Simulation summary

Compound  Space group  System  experiment  Functional  Remark  CBM depth below vacuum [eV]
In2AlPAs2  Cm  (010) surface, 8.2 Å film  -  RPBE  -  3.72
LiOH  -  neutral H vacancy in a sheet, periodic cell with 24 atoms  -  HSE03  doubtful  3.25
BiSbS3  R3m  sheet, 3 layers  -  PBE+D3(BJ)  doubtful  5.31
In2SbI  -  sheet  -  PBE+rVV10L  doubtful  3.92
Sn2Pt2S7Se  Cm  nanosheet, thickness of 2 layers  -  PBE+D3(BJ)  doubtful  5.02
ZnO  P42/mnm  (100) slab, 11.0 Å thick film  ZnO (P63mc): electron affinity = 4.2 eV (approximate value)  PBEsol  -  4.77
alpha-PbO2-type SnO2  Pbcn  (001) slab, 10.5 Å thick film  SnO2 (P42/mnm): electron affinity = 4.8 eV  HSE06@PBE  -  6.48
ZrGeO4  I-4m2  (100) surface, 3.8 Å film  -  PBE  -  4.41
thortveitite-type In2Ge2O7  C2/m  (110) slab, 10.5 Å thick film  -  LDA  -  6.19
Mo2SeSTe2  -  sheet  -  r²SCAN+rVV10  doubtful  4.64
Ge3Sn  P-3m1  (10-10) slab, 10.8 Å film with H-terminated surfaces  -  PBEsol  -  4.01
3R-MoS2  R3m  sheet, 2 layers  MoS2 (P63/mmc): electron affinity = 4 eV  PBE+D3(BJ)  doubtful  4.16
NaAsF6  Fm-3m  (001) slab, 12.1 Å thick film  -  HSE06  -  3.98
InAlO3  R3m  (11-20) slab, 8.1 Å thick film  -  HSE06@PBE  -  4.55
H2CrO2  Cmc21  nanosheet, 1 layer thick  -  r2SCAN  not the ground state  1.71
K2HgO2  I4/mmm  (100) surface, 7.8 Å film  -  PBE  -  1.50
vacancy-ordered double perovskite Cs2PtBr6  -  (110) slab, 3.8 Å thick film  -  PBEsol  -  4.37
MgLa2TiO6  P21/c  (010) surface, 11.1 Å film  -  revPBE  -  2.55
KAgIn2Se2  P-3m1  (11-20) surface, 4.1 Å film  -  PBE  -  3.37
Sc2AlN3  Cmc21  (100) slab, 5.3 Å thick film  -  PBE  -  1.35
SiSn  P-6m2  (0001) slab, 21.1 Å film with H-terminated surfaces  -  PBE  -  4.24
Na2PdC2  P-3m1  (11-20) slab, 4.5 Å thick film  -  PBEsol  -  1.94
ZnSiCS  R3m  (11-20) slab, 9.9 Å thick film  -  PBEsol+D3(BJ)  -  3.90
γ-LiAlO2  -  (001) slab, 7.8 Å thick film  -  PW91  -  2.54